hybrid DFT (HSE06) run on tetragonal Ge₂Lu₂O₇ finished: computed Eg = 5.7 eV
DFT (r2SCAN) run on AlCoSc (space group R-3m) finished: computed Eg = 0.0 eV
hybrid DFT (HSE06) run on Al₃Bi₄I₁₃ (space group Cm) finished: computed Eg = 1.8 eV
hybrid DFT (HSE06) run on Te2BrCl (space group C2/m) finished: computed Eg = 1.5 eV
hybrid DFT (HSE06) run on CaAl2O4 (space group C2/c) finished: computed Eg = 6.4 eV
PBE0 run on GeO₄Th (space group I4₁/a) finished: computed Eg = 6.9 eV
hybrid DFT (HSE06) run on Ge2Te3 (space group F222) finished: computed Eg = 1.5 eV
hybrid DFT (HSE06) run on Au₂O₄SrTh (space group C2/m) finished: computed Eg = 3.9 eV
DFT (r2SCAN) run on Cd4Zn (space group P-3m1) finished: computed Eg = 0.0 eV
hybrid DFT (HSE06) run on wurtzite LiF (space group P63mc) finished: computed Eg = 10.0 eV [measured: LiF (Fm-3m): band gap 14.0 eV (approximate value)]
DFT (r2SCAN) run on RuSn₂ (space group Fm-3m) finished: computed Eg = 0.0 eV
DFT (r2SCAN) run on CuF₄Sr (space group I4/mcm) finished: computed Eg = 2.5 eV